First-principles data

monoclinic F8NiPd2(100) surface (space group C2/m), 4.5-Å-thick slab by HSE06 hybrid DFT (remark: not the ground state; doubtful: it includes the strain energy of another functional's geometry) → specific surface energy 0.76 J/m2
trigonal I2Mg2Se (space group P-3m1), two-dimensional crystal, 3-layer by PBEsol+D3(BJ) → ionisation energy 6.23 eV